DFT results

Calculations on the reaction Ni(iPr-amd)2* → Ni(CH3CH(CH3)NC(CH3)NC(CH3)CH3)(iPr-amd)* + H* on Al/Ni-terminated NiAl(110) precovered with 21.9 Ni per nm² (1.64 nm² cell, iPr-amd: N,N'-diisopropylacetamidinate) with rev-vdW-DF2 (remark: the program warned about an electronic state) yield an imaginary frequency of the transition state (magnitude, rigid slab) of 920 cm^-1, a Bader charge on the adsorbate in the transition state (net) of -0.44 e and a ΔE_ZPE‡ for the forward reaction of -0.18 eV.